Simulation summary

At the r2SCAN level, ordered Cd0.5Hg0.5Se (P3m1, #156) (3 + 3 superlattice) shows a κL (⊥ c, 300 K) of 0.985 W/mK. According to OFR2, Lu5YO9 (P31m, #157) has a cell volume per atom of 12.7 Å³ per atom. At the HSE06 level, Rb2SnF2Cl4 (C2/m, #12) (on the lattice of Rb2GeF2Cl4) shows a lowest ω_opt(Γ) (< 0 if imaginary) of -42.32 cm⁻¹. According to GW (G0W0@HSE06), CaZn2PCl3 (Pm, #6) (on the lattice of CaZn2PBr3) has a theoretical electronic band gap of 4.12 eV.